Computed values

1. TaNbNi [Fmmm]: r²SCAN+SOC density of states within about 0.4 eV of the Fermi level 0.907 states/eV per atom